{"formula": "MgLa2O4", "sg": "Cmce", "case": "(110) surface, 10.0 Å film", "xc": "DFT (r2SCAN)", "IP [eV]": 4.84}
{"formula": "orthorhombic GaAl₂As₂Sb", "sg": "Imm2, No. 44", "case": "neutral point defect Al_{Sb}, 30-atom cell", "xc": "MS-B86bl", "calculated maximum gap around the Fermi energy [eV]": 0.639, "calculated energy of the lowest unoccupied state relative to the highest occupied state [eV]": 0.000}